Formula & Symmetry & Theory & Remark & Result \\
\hline
Cd$_{3}$Br$_{5}$Cl & Cm & PBEsol+D3(BJ) & doubtful: it includes the strain energy of another functional's geometry & excess enthalpy over a mechanical mixture of R$\bar{3}$m CdCl$_{2}$ and R$\bar{3}$m CdBr$_{2}$ 1.865 meV atom⁻¹ \\
WMoZr$_{2}$O$_{10}$ & Cm & RPBE+U & doubtful: it includes the strain energy of another functional's geometry & excess enthalpy over a mechanical mixture of Pm ZrMoO$_{5}$ and Pm ZrWO$_{5}$ 0.903 meV atom⁻¹ \\